{"formula": "Ta3Te4", "sg": "#12", "xc": "PET-OMat-S (machine-learned potential)", "polycrystalline shear modulus in the Voigt-Reuss-Hill approximation [GPa]": 44.53, "Hill-averaged Young's modulus [GPa]": 111.4}